With r²SCAN, we obtain for S incorporated on the Br sublattice in Sr3AsClBr2 (space group P4/mmm) (site fraction 1/8) a calculated widest gap in the density of states around EF of 2.042 eV and a calculated HOMO-LUMO gap of 0.000 eV.
Calculations on Hf incorporated on the Y sublattice in double perovskite Ba2YOsO6 (site fraction 1/4) with mBEEF (remark: not the ground state) yield a total spin moment per cell of 11 μ_B.
Calculations on the (110) Zn2OS surface (space group I-42d) (thickness t = 7.0 Å) with WC (remark: doubtful: it includes the strain energy of another functional's geometry) yield an E_surf of 0.8 J/m².
With PET-OMAD-S (machine-learned potential), we obtain for a neutral vacancy on the Si sublattice in Ti3SiGe2 (space group P63/mmc) (36-atom supercell, referenced to the pure elements) a formation enthalpy of 2.4 eV.
Calculations on the (11-20) ordered In0.2Al0.8P0.8As0.2 surface (space group R3m) (thickness t = 5.9 Å) with HSE yield an EA of 4.8 eV.
Calculations on the neutral Sb self-interstitial in barium rhodium antimonide Ba6RhSb2 (space group P31m) (simulation box of 27 atoms) with GGA-PBEsol yield a largest host-atom relaxation distance of 1.523 Å.
With HSE, we obtain for Cu4Al2InBS8 (space group C2) a calculated Eg of 2.7 eV.
Calculations on a neutral O vacancy (next to 2 Ge and 1 Ti) in TiGeO4 (space group Pmc21) (24-atom cell, from the pure elements) with GGA-PBEsol yield a formation enthalpy of 3.5 eV.